Simulation summary

rhombohedral BiAg$_3$Cl$_6$ [R-3, no. 148] | optB86b-vdW | density: 4.82 g/cm³ | energy above competing phases: 19 meV/atom
In11Sb3O24 [P1] | r2SCAN | shear modulus: 68 GPa | Young's modulus: 181 GPa